DFT results

| crystal | symmetry | case | theory | remark | result |
|---|---|---|---|---|---|
| AgCuGa2 | I-4m2 | - | SCAN | doubtful: it includes the strain energy of another functional's geometry | ΔH_f 0.06 eV per atom |
| CdCN2 | I-42d | -0.75% (100) biaxial strain | DFT (PBEsol) | - | strain-induced change in total energy 0.361 meV per atom; mean in-plane stress (negative in compression) -0.461 GPa |
| Cs2ThCl5I | I4mm | - | DFT (PBEsol) | doubtful | CBM effective mass 4.80 m_e |
| HfSnS2Se2 | Cm | uniaxially strained by -4.5% along [001] | rVV10 | - | average DOS within approximately ±0.2 eV of the Fermi level 0.204 states/eV per atom; strain-induced change in total energy 11.22 meV per atom; σ_uniaxial (tensile > 0) -3.258 GPa |
| stannite Cu2HgGeTe4 | I-42m | - | PET-OMat-S+D3(BJ) (machine-learned potential) | - | atomic volume 28.2 Å³/atom |
| HfNb2N3 | P-6m2 | - | HSE12s | - | atomic volume 10.7 Å³/atom |
| ordered Ga0.25Al0.75N | P-43m | - | G0W0+BSE | - | refractive index at λ = 589 nm from the Bethe–Salpeter equation 2.242 |
| CdIn2SnO6 | R3 | uniaxially strained by +3% along [1-100] | r2SCAN+D3(BJ) | - | calculated energy gap 1.54 eV |
| CsAuF6 | R-3 | -2% biaxial strain in the (10-10) plane | DFT (PBEsol) | - | total (electronic + ionic) dielectric constant 5.0 |
| LaInTe | P4/nmm | - | PET-OMat-S (machine-learned potential) | - | atomic volume 31.4 Å³/atom |
| CaCoPtO6 | P312 | - | r2SCAN meta-GGA | - | average DOS within approximately ±0.2 eV of the Fermi level 0.416 states/eV per atom; spin polarization near the Fermi level -94.90 % |
| ZrCoAs | F-43m | - | HSE06 hybrid DFT | - | atomic volume 16.0 Å³/atom |
| InGa2P3 | C222 | - | DFT (PBEsol) | - | lowest Γ-point phonon frequency excluding acoustic modes (imaginary reported as negative) 72.45 cm⁻¹; mean phonon thermal conductivity κ_ph at a temperature of 300 K 40.83 W/mK; directionally averaged lattice thermal conductivity at room temperature without isotope scattering 42.12 W/mK |
| NiSi2P3 | Imm2 | +3% [100] uniaxial strain, lateral dimensions fixed | r2SCAN meta-GGA | - | average DOS within approximately ±0.2 eV of the Fermi level 0.264 states/eV per atom; σ_uniaxial (tensile > 0) 5.331 GPa |
| Ag5Al3 | P4/mmm | - | HSE06 hybrid DFT | - | calculated energy gap 0.00 eV |
| Pb2Sn2HgS5 | Cm | (010) in-plane biaxial strain of +1.5%, no out-of-plane cell relaxation | MACE-MPA-0 (machine-learned potential) | - | strain-induced change in total energy 3.084 meV per atom; mean in-plane stress (negative in compression) 1.189 GPa |